- 4H-SiC in P63mc, F on C's site next to interstitial O, 4H polytype, charge 0, Cs symmetry, atom: the defect's F, with 2 Si and 1 O as neighbours: DFT-r2SCAN single-atom (Einstein) wavenumber (stiffest axis, with all other atoms held) 434 cm-1, single-atom (Einstein) wavenumber (middle axis, with all other atoms held) 424 cm-1, single-atom (Einstein) wavenumber (softest axis, with all other atoms held) 295 cm-1